zinc-blende boron nitride, Cu substitutional on B, charge -1, spin 1/2, about Cs symmetry, nucleus: N with 3 B at 1.49 to 1.51 Å and 1 Cu at 1.82 Å, 1.82 Å from the atom with the most spin / PBEsol on HSE06 geometries / ¹⁴N isotropic hyperfine coupling constant: 3.31 MHz / axial part b of the ¹⁴N hyperfine interaction (A∥ = a_iso + 2b): 5.10 MHz / quadrupolar coupling constant C_Q for nitrogen-14: -1.56 MHz / local spin population from Voronoi analysis: 0.083 electrons
amorphous In-Ga-Zn oxide (In:Ga:Zn = 1:4:1), Zn atom (neighbours O at 2.00, 2.01 and 2.06 Å; H at 1.64 Å; nearest metal Ga at 2.74 Å; 1.64 Å from the defect) at interstitial H (charge -1; as H on metal; nearest metals Zn at 1.6 Å, Ga at 1.8 Å, Ga at 2.4 Å, Ga at 2.8 Å and Ga at 2.9 Å) / HSE06 on r²SCAN geometries (remark: such values missed their lab check; a learned potential made the glass; usually not the lowest form at this charge; includes a lasting rearrangement of the glass; the sign means little, as η is near 1) / QCC C_Q for Zn-67: -24.3 MHz / quadrupolar asymmetry: 0.96
La on Si's site near the interface of SiO2 on Si0.75Ge0.25(001) strained to Si, a-SiO2 side, 1.7 Å from interface 1, site with 4 O nearest neighbors / TASK (remark: one site in one model; shallow levels aren't counted) / charge state stable throughout the band gap of Si0.75Ge0.25: -1 e
rock-salt magnesia, Sn substitutional on Mg, total magnetization (μB): 0 for q = +2, 1 for q = +1 / DD-r²SCAN + one-dimensional multiphonon theory with HSE06 coupling (remark: one charge is never the lowest (negative U); from an extrapolated curve; near or past the s-wave limit, so it only shows fast capture; such values missed their lab check badly, and real capture can be far faster) / electron capture cross section by direct multiphonon emission at room temperature for the defect in charge state +2: 2.4e-13 cm²
decomposition of surface-bound MoOCl4 to surface-bound MoCl4 and O on Mo(321) with 7.2 coadsorbed CH3 per nm², lateral cell area: 1.11 nm² / harmonic transition-state theory on rev-vdW-DF2 (remark: this method missed its lab check on clean surfaces' barriers; the barrier may be too high, as the path starts above the reactants' lowest state; the layer rearranges into a higher form than its reference, and a lower one may exist; the search may have missed a lower arrangement of the layer; any barrier to entering the layer is left out; may be too fast, as any rise to the separated fragments isn't counted) / log10 of the reactive uptake coefficient at 300 °C, excluding site blocking by the layer: 0.0
(Be, Sn) co-doped layered hexagonal AlN with 8.33% Be and 8.33% Sn on the cation sites, layers held flat, cell and ions relaxed to zero stress, single Al40Be4Sn4N48 SQS cell / r²SCAN+rVV10 / ECN of Al: 4.4 / mean Al bond length: 1.934 angstrom / ECN of Be: 3.5 / mean Be bond length: 1.845 angstrom / ECN of Sn: 4.6 / mean Sn bond length: 2.049 angstrom
I_Ni defect 3.3 Å beneath the Ni/Si-terminated (010) surface of NiSi, axes chosen so that b < a < c / rev-vdW-DF2 (remark: this method missed its lab check on pure metals; metastable, as a structure with a displaced host atom lies over 1 eV lower) / ΔE_sub for μ(I) = E(HI gas) − ½ E(H2 gas) and μ(Ni) = E(FM solid Ni): 5.74 eV
MoCl* → Mo* + Cl* bond scission on Si-terminated Mo3Si (110) pre-covered with 5.9 Si nm⁻², lateral cell area: 1.35 nm² / harmonic transition-state theory on RPBE//rev-vdW-DF2 (remark: the surface itself rearranges; the products may have a lower form, or attract) / log₁₀(k_−1/s⁻¹), reverse step, per site with θ = 1 for each reacting adsorbate, T = 300 °C: 13.1
W on Ga's site with added H near the interface of amorphous SiO2 on β-Ga2O3(-201), site 2.6 Å deep in the β-Ga2O3 layer from interface 1 / hybrid DFT (HSE06) (remark: one site in one model; not checked against measurements) / Fermi-level position of the +4/+3 charge-state crossover above the β-Ga2O3 VBM: 1.43 eV / Fermi-level position of the +3/+2 charge-state crossover above the β-Ga2O3 VBM: 2.62 eV
B on Si's site near the interface of nitrided SiO2 on the polar faces of 4H-SiC, 3.7 Å into 4H-SiC from interface 1, Si face (0001) of 4H-SiC against nitrided SiO2 / hybrid DFT (HSE06) (remark: one site in one model; shallow levels aren't counted) / q(E_F = E_VBM), 4H-SiC: 0.00 e / defect charge state with the Fermi level at the conduction band edge of 4H-SiC: -1 e
tantalum mononitride (space group P-62m, #189), Ti impurity, Δμ_i ≤ 0 and vacancy E_f ≥ 0 as the only bounds on the rich limits, no limits from other compounds / DFT (r2SCAN) (remark: this method missed its lab check; may not be converged with the cell's size; this route is in doubt) / equilibrium activation energy for diffusion by the Ta vacancy mechanism, relative to its most stable site (Ta-rich limit): 6.84 eV / equilibrium E_a for Ta-vacancy-assisted diffusion from the ground-state site, N-rich: 4.14 eV
additional La atom in porous low-k organosilicate (SiCOH) containing two CH3 groups for every three Si, E_F halfway between the valence and conduction band edges / DD-PBE0 on r²SCAN geometries (remark: not checked against measurements; the glass is a bond-switching model; a higher charge may be more stable) / lowest-energy charge state: 1 e